First-principles data

Calculations on Fm-3m NiO(100) on Immm LiC(112) with r²SCAN+rVV10 yield an interface separation energy of 1.02 J m-2, a shortest interatomic distance across the interface of 1.96 Å and an interface dipole potential step ΔV of 0.0784 eV. Calculations on a tetragonal HfTiN<sub>2</sub>(110) slab (space group P4/mmm) with r2SCAN yield a surface energy of 1.56 J m-2.